{"compound": "GaN (P63mc) with Mg on 2.78% of the Ga sites (1.2×10²¹ cm⁻³)", "system": "periodic array of neutral dopants, at the undoped r2SCAN lattice, no spin-orbit coupling", "method": "HSE06 on r2SCAN geometries", "remark": "not checked against measurements", "Fermi level below the valence band edge (undoped host with as many holes in rigid bands) [eV]": 0.166, "density of states at the Fermi level (undoped host with as many holes in rigid bands) [per eV per cm³]": 1.1e+22}
{"compound": "F-43m SiGe host with aluminum incorporated at 0.926% of the silicon lattice positions (2.2×10²⁰ cm⁻³)", "system": "chemically ordered alloy, periodic neutral impurities, r2SCAN lattice of the undoped host, spin-orbit coupling neglected", "method": "LAK on r2SCAN geometries", "remark": "not checked against measurements", "Fermi level below the valence band edge (undoped host with as many holes in jellium) [eV]": 0.134}
{"compound": "Si (Fd-3m) doped with 0.781 at.% substitutional Al (3.9×10²⁰ cm⁻³)", "system": "neutral dopants in a periodic supercell, undoped r2SCAN lattice parameters, without SOC", "method": "TASK on r2SCAN geometries", "remark": "not checked against measurements", "Fermi level below the valence band edge (undoped host with as many holes in jellium) [eV]": 0.187}
{"compound": "F-43m SiGe host with boron incorporated at 0.926% of the germanium lattice positions (2.2×10²⁰ cm⁻³)", "system": "chemically ordered alloy, periodic neutral impurities, r2SCAN lattice of the undoped host, spin-orbit coupling neglected", "method": "DFT-r2SCAN", "remark": "not checked against measurements", "Fermi level below the valence band edge (undoped host with as many holes in jellium) [eV]": 0.137}
{"compound": "F-43m InAs host with silicon incorporated at 1.56% of the arsenic lattice positions (2.8×10²⁰ cm⁻³)", "system": "periodically arranged neutral impurities, cell dimensions from r2SCAN+rVV10 for the undoped crystal, no spin-orbit interaction", "method": "LAK on r2SCAN geometries", "remark": "not checked against measurements", "Fermi level below the valence band edge [eV]": 0.107, "Fermi level below the conduction band edge [eV]": 0.679}
{"compound": "2H-WS2 (P63/mmc) with P on 2.08% of the S sites (7.7×10²⁰ cm⁻³)", "system": "bulk layered crystal, periodic array of neutral dopants, at the undoped r2SCAN+rVV10 lattice, no spin-orbit coupling", "method": "r2SCAN on r2SCAN+rVV10 geometries", "remark": "not checked against measurements", "Fermi level below the valence band edge [eV]": 0.397, "Fermi level below the conduction band edge [eV]": 1.474}
{"compound": "3C-SiC (F-43m) with Ga on 1.56% of the Si sites (7.6×10²⁰ cm⁻³)", "system": "periodic array of neutral dopants, at the undoped r2SCAN lattice, no spin-orbit coupling", "method": "TASK on r2SCAN geometries", "remark": "not checked against measurements", "Fermi level below the valence band edge (undoped host with as many holes in jellium) [eV]": 0.100}
{"compound": "Si3Ge (P-4m2) with a substitutional Ga concentration of 2.5×10²⁰/cm³ (2.08% of Ge lattice sites)", "system": "chemically ordered alloy, periodic neutral impurities, r2SCAN lattice of the undoped host, spin-orbit coupling neglected", "method": "LAK on r2SCAN geometries", "remark": "not checked against measurements", "Fermi level below the valence band edge (undoped host with as many holes in jellium) [eV]": 0.143}
{"compound": "4H-SiC (P63mc) with Al on 1.56% of the Si sites (7.6×10²⁰ cm⁻³)", "system": "periodic array of neutral dopants, site beside 4 C (hexagonal), at the undoped r2SCAN lattice, site symmetry 3m, no spin-orbit coupling", "method": "LAK on r2SCAN geometries", "remark": "not checked against measurements; another form is close in energy, and other methods may prefer it", "Fermi level below the valence band edge (undoped host with as many holes in rigid bands) [eV]": 0.137, "density of states at the Fermi level (undoped host with as many holes in rigid bands) [per eV per cm³]": 8.4e+21}
{"compound": "Nb-substituted 2H-WSe2 (P63/mmc, 4.17% of W replaced, N_Nb = 6.7×10²⁰ cm⁻³)", "system": "bulk layered host at its undoped r2SCAN+rVV10 lattice constants, regularly spaced neutral dopants, without spin-orbit effects", "method": "LAK on r2SCAN+rVV10 geometries", "remark": "not checked against measurements; the sampled k-points may miss some valleys", "Fermi level below the valence band edge [eV]": 0.273, "Fermi level below the conduction band edge [eV]": 1.432}
{"compound": "2H-WS2 (P63/mmc) with N on 1.56% of the S sites (5.7×10²⁰ cm⁻³)", "system": "bulk layered crystal, periodic array of neutral dopants, at the undoped r2SCAN+rVV10 lattice, no spin-orbit coupling", "method": "TASK on r2SCAN+rVV10 geometries", "remark": "not checked against measurements", "Fermi level below the valence band edge (undoped host with as many holes in rigid bands) [eV]": 0.371, "density of states at the Fermi level (undoped host with as many holes in rigid bands) [per eV per cm³]": 2.5e+21}
{"compound": "2H-WS2 (P63/mmc) with V on 4.17% of the W sites (7.7×10²⁰ cm⁻³)", "system": "bulk layered crystal, periodic array of neutral dopants, at the undoped r2SCAN+rVV10 lattice, no spin-orbit coupling", "method": "r2SCAN on r2SCAN+rVV10 geometries", "remark": "not checked against measurements", "Fermi level below the valence band edge (undoped host with as many holes in rigid bands) [eV]": 0.424, "density of states at the Fermi level (undoped host with as many holes in rigid bands) [per eV per cm³]": 3.1e+21}
{"compound": "4H-SiC:Al (P63mc, [Al] = 3.0×10²¹ cm⁻³, 6.25% of Si sites)", "system": "charge-neutral periodic doping, hexagonal site bonded to 4 carbon atoms, cell fixed to the undoped r2SCAN lattice, dopant site symmetry 3m, no spin-orbit interaction", "method": "LAK on r2SCAN geometries", "remark": "not checked against measurements; another form is close in energy, and other methods may prefer it", "Fermi level below the valence band edge (undoped host with as many holes in rigid bands) [eV]": 0.338, "density of states at the Fermi level (undoped host with as many holes in rigid bands) [per eV per cm³]": 1.4e+22}
{"compound": "P-substituted 2H-MoSe2 (P63/mmc, 2.08% of Se replaced, N_P = 6.7×10²⁰ cm⁻³)", "system": "bulk layered host at its undoped r2SCAN+rVV10 lattice constants, regularly spaced neutral dopants, without spin-orbit effects", "method": "TASK on r2SCAN+rVV10 geometries", "remark": "not checked against measurements", "Fermi level below the valence band edge (undoped host with as many holes in rigid bands) [eV]": 0.305, "density of states at the Fermi level (undoped host with as many holes in rigid bands) [per eV per cm³]": 3.7e+21}
{"compound": "Ge-doped InAs (F-43m, 6.25% of As sites substituted, 1.1×10²¹ cm⁻³)", "system": "periodically arranged neutral impurities, cell dimensions from r2SCAN+rVV10 for the undoped crystal, no spin-orbit interaction", "method": "LAK on r2SCAN geometries", "remark": "not checked against measurements", "Fermi level below the valence band edge [eV]": 0.235, "Fermi level below the conduction band edge [eV]": 0.768}
{"compound": "crystalline germanium (Fd-3m) doped to 1.4×10²¹ cm⁻³ with substitutional thallium (3.12 atomic percent)", "system": "neutral dopants on a regular lattice, r2SCAN cell of the dopant-free crystal, SOC off, L valley used for the CBM", "method": "TASK on r2SCAN geometries", "remark": "not checked against measurements", "Fermi level below the valence band edge [eV]": 0.502, "Fermi level below the conduction band edge [eV]": 1.096}